Calculated properties

## titanium dioxide (112) [I4₁/amd] on cubic zinc selenide (110)
r²SCAN+rVV10 with HSE06 band edges results
ΔE_v (TiO₂ relative to ZnSe): -2.73 eV
ΔE_c (TiO₂ relative to ZnSe): -1.47 eV

## cubic potassium bromide (100) on cubic YNiBi(100)
r²SCAN+rVV10 with HSE06 band edges results
ΔE_v (KBr relative to YNiBi): -5.04 eV
ΔE_c (KBr relative to YNiBi): 0.259 eV

## I41/amd TiO2(112) on I4/mmm Sr3Ti2O7(001)
r²SCAN+rVV10 with HSE06 band edges results
ΔE_v (TiO₂ relative to Sr₃Ti₂O₇): -2.16 eV
ΔE_c (TiO₂ relative to Sr₃Ti₂O₇): -2.02 eV

## P4/nmm CaHBr(001) on P-3m1 CaMg2Sb2(0001)
r²SCAN+rVV10 with HSE06 band edges results
ΔE_v (CaHBr relative to CaMg₂Sb₂): -4.08 eV
ΔE_c (CaHBr relative to CaMg₂Sb₂): -0.105 eV

## monoclinic tantalum pentoxide (100) on monoclinic tin niobate (100)
r²SCAN+rVV10 with HSE06 band edges results
ΔE_v (Ta₂O₅ relative to SnNb₂O₆): -2.83 eV
ΔE_c (Ta₂O₅ relative to SnNb₂O₆): -0.626 eV

## orthorhombic AlGaN₂(010) [wurtzite (10-10)] on hexagonal molybdenum ditelluride (0001)
r²SCAN+rVV10 with HSE06 band edges results
ΔE_v (AlGaN₂ relative to MoTe₂): -1.60 eV
ΔE_c (AlGaN₂ relative to MoTe₂): 1.58 eV

## orthorhombic calcium sulfate (100) on hexagonal indium(III) selenide (101̄0)
r²SCAN+rVV10 with HSE06 band edges results
ΔE_v (CaSO₄ relative to In₂Se₃): -2.94 eV
ΔE_c (CaSO₄ relative to In₂Se₃): 3.41 eV

## Fm-3m NaI(110) on R-3m RbYS2(10-14)
r²SCAN+rVV10 with HSE06 band edges results
ΔE_v (NaI relative to RbYS₂): -0.437 eV
ΔE_c (NaI relative to RbYS₂): 0.811 eV

## cubic lithium fluoride (100) on tetragonal strontium hydride chloride (001)
r²SCAN+rVV10 with HSE06 band edges results
ΔE_v (LiF relative to SrHCl): -2.41 eV
ΔE_c (LiF relative to SrHCl): 4.40 eV

## cubic sodium fluoride (100) on cubic barium sulfide (100), coincidence cell 2
r²SCAN+rVV10 with HSE06 band edges results
ΔE_v (NaF relative to BaS): -3.89 eV
ΔE_c (NaF relative to BaS): 1.88 eV

## cubic strontium fluoride (110) on orthorhombic strontium metavanadate (001)
r²SCAN+rVV10 with HSE06 band edges results
ΔE_v (SrF₂ relative to SrV₂O₆): -1.75 eV
ΔE_c (SrF₂ relative to SrV₂O₆): 3.12 eV

## titanium dioxide (100) [P4₂/mnm] on tetragonal tin dioxide (101)
r²SCAN+rVV10 with HSE06 band edges results
ΔE_v (TiO₂ relative to SnO₂): 0.376 eV
ΔE_c (TiO₂ relative to SnO₂): 0.898 eV

## rhombohedral ferric oxide (0001) on cubic sodium telluride (111)
r²SCAN+rVV10 with HSE06 band edges results
ΔE_v (Fe₂O₃ relative to Na₂Te): -0.466 eV
ΔE_c (Fe₂O₃ relative to Na₂Te): 0.257 eV

## tetragonal Sr₄As₂O(001) on cubic gallium arsenide (100)
r²SCAN+rVV10 with HSE06 band edges results
ΔE_v (Sr₄As₂O relative to GaAs): -0.720 eV
ΔE_c (Sr₄As₂O relative to GaAs): -0.278 eV

## cubic calcium fluoride (110) on cubic potassium fluoride (100)
r²SCAN+rVV10 with HSE06 band edges results
ΔE_v (CaF₂ relative to KF): 0.143 eV
ΔE_c (CaF₂ relative to KF): 1.24 eV

## P-3m1 MgI2(0001) on P-3m1 Ge2Sb2Te5(0001), fit 2
r²SCAN+rVV10 with HSE06 band edges results
ΔE_v (MgI₂ relative to Ge₂Sb₂Te₅): -2.16 eV
ΔE_c (MgI₂ relative to Ge₂Sb₂Te₅): 1.64 eV

## Imma Zn2SnO4(010) [spinel (110)] on Pm-3m BaSnO3(110)
r²SCAN+rVV10 with HSE06 band edges results
ΔE_v (Zn₂SnO₄ relative to BaSnO₃): 0.0310 eV
ΔE_c (Zn₂SnO₄ relative to BaSnO₃): 0.262 eV

## cubic germanium(111) on trigonal MgAl₂C₂(0001)
r²SCAN+rVV10 with HSE06 band edges results
ΔE_v (Ge relative to MgAl₂C₂): 0.848 eV
ΔE_c (Ge relative to MgAl₂C₂): -1.01 eV

## Fm-3m BaS(100) on I4/mmm Ca4P2O(001)
r²SCAN+rVV10 with HSE06 band edges results
ΔE_v (BaS relative to Ca₄P₂O): -1.33 eV
ΔE_c (BaS relative to Ca₄P₂O): -0.298 eV

## tetragonal tungsten trioxide (001) on orthorhombic cadmium diphosphide (100)
r²SCAN+rVV10 with HSE06 band edges results
ΔE_v (WO₃ relative to CdP₂): -2.01 eV
ΔE_c (WO₃ relative to CdP₂): -2.46 eV

## cubic TiPtGe(110) on cubic zirconia(110)
r²SCAN+rVV10 with HSE06 band edges results
ΔE_v (TiPtGe relative to ZrO₂): 3.27 eV
ΔE_c (TiPtGe relative to ZrO₂): -0.221 eV

## trigonal germanium dioxide (011̄1) on trigonal gallium phosphate (101̄2), coincidence cell 3
r²SCAN+rVV10 with HSE06 band edges results
ΔE_v (GeO₂ relative to GaPO₄): -0.135 eV
ΔE_c (GeO₂ relative to GaPO₄): -1.42 eV

## rhombohedral calcium cyanamide (011̄2) on cubic SiC₂N₄(110)
r²SCAN+rVV10 with HSE06 band edges results
ΔE_v (CaCN₂ relative to SiC₂N₄): 0.990 eV
ΔE_c (CaCN₂ relative to SiC₂N₄): 0.281 eV

## cubic magnesium selenide (100) on monoclinic lanthanum disilicate (011)
r²SCAN+rVV10 with HSE06 band edges results
ΔE_v (MgSe relative to La₂Si₂O₇): 2.97 eV
ΔE_c (MgSe relative to La₂Si₂O₇): -1.44 eV

## tetragonal copper gallium sulfide (110) on cubic beryllium selenide (110)
r²SCAN+rVV10 with HSE06 band edges results
ΔE_v (CuGaS₂ relative to BeSe): 0.403 eV
ΔE_c (CuGaS₂ relative to BeSe): -0.749 eV

## Fm-3m BaO(100) on F-43m GaAs(110)
r²SCAN+rVV10 with HSE06 band edges results
ΔE_v (BaO relative to GaAs): 0.381 eV
ΔE_c (BaO relative to GaAs): 2.30 eV

## hexagonal gallium nitride (101̄0) on rhombohedral boron(011̄2)
r²SCAN+rVV10 with HSE06 band edges results
ΔE_v (GaN relative to B): -1.80 eV
ΔE_c (GaN relative to B): -0.657 eV

## monoclinic gallium oxide (100) on cubic gallium arsenide (110)
r²SCAN+rVV10 with HSE06 band edges results
ΔE_v (Ga₂O₃ relative to GaAs): -2.53 eV
ΔE_c (Ga₂O₃ relative to GaAs): 0.333 eV
observed: the interface of GaAs with Ga2O3: valence band offset 2.6 eV (GaAs's edge is the higher, MBE film, internal photoemission), conduction band offset 0.8 eV (Ga2O3's edge is the higher, MBE film, internal photoemission)

## cubic calcium fluoride (110) on tetragonal lanthanum oxybromide (001)
r²SCAN+rVV10 with HSE06 band edges results
ΔE_v (CaF₂ relative to LaOBr): -1.31 eV
ΔE_c (CaF₂ relative to LaOBr): 3.16 eV

## cubic barium oxide (100) on tetragonal tellurium dioxide (100)
r²SCAN+rVV10 with HSE06 band edges results
ΔE_v (BaO relative to TeO₂): 0.877 eV
ΔE_c (BaO relative to TeO₂): -0.0219 eV

## monoclinic manganese phosphorus trisulfide (001) on cubic silicon(111), coincidence cell 3
r²SCAN+rVV10 with HSE06 band edges results
ΔE_v (MnPS₃ relative to Si): -1.53 eV
ΔE_c (MnPS₃ relative to Si): 0.343 eV

## orthorhombic zinc chloride (100) on orthorhombic zinc silicon nitride (100), coincidence cell 2
r²SCAN+rVV10 with HSE06 band edges results
ΔE_v (ZnCl₂ relative to ZnSiN₂): -2.52 eV
ΔE_c (ZnCl₂ relative to ZnSiN₂): -1.83 eV